DFT results

Formula, Symmetry, Case, Method, Remark, Result
InGa5P6, Pm, "V_Ga^0 center (site 2 of 5), 24-atom simulation cell", PBE0, "doubtful: the moment doesn't fit the electron count, so bands are partly filled on this k-mesh", calculated largest gap near EF 1.515 eV; calculated HOMO-LUMO gap 0.000 eV; total spin magnetic moment of the cell 0.501 μB; highest spin moment of any atom 0.103 μB
YScCSe, R3m, "Sc_Y^0 center, 64-atom simulation cell", HSE06, -, calculated largest gap near EF 0.756 eV; calculated HOMO-LUMO gap 0.756 eV
Cd2SnSe3S, P1, -, PBEsol, -, mh* (harmonic average over directions) 0.234 m_e; mixing energy relative to Cd2SnSe4 and Cd2SnS4 in the I-4 structure 1.677 meV per atom
Sr2GaSbP, P2_1/m, "(010) facet, slab thickness = 6.6 Å", r2SCAN, -, E_surf 0.6 J/m^2
Ta2VMoC2, P3m1, "C_i^0 center, 24-atom simulation cell", r2SCAN, -, max. displacement of host atoms 0.149 Å
Ti4AlN3 MAX phase, -, "Mn_Ti center (3-fold site), 4.17% Mn substitution", PBEsol, "doubtful: the moment doesn't fit the electron count, so bands are partly filled on this k-mesh", total spin magnetic moment of the cell 2.032 μB; highest spin moment of any atom 2.012 μB
TiMo3S7Se, Pm, "As_S center (site 6 of 7), sublattice concentration 1/28", rVV10, -, substitution energy E_sub 2.1 eV
Pd4Ni2Pt3, Fmm2, -, EAM (force field), -, atomic volume 14 Å3/atom
IrAl3, Pnma, "(110) facet, slab thickness = 7.8 Å", LDA, doubtful: it includes the strain energy of another functional's geometry, E_surf 1.6 J/m^2
TiNb2Al2, P4/mbm, -, HSE06, -, D(E) averaged from about 0.4 eV below to about 0.4 eV above EF 0.526 states/eV per atom
In4AlP2Sb3, Cm, "(010) surface, 6.5 Å film", HSE06, -, E_vac − E_VBM 5.2 eV
CaPtH4, Immm, "(100) facet, slab thickness = 7.7 Å", PBEsol, -, CBM depth below vacuum 3.7 eV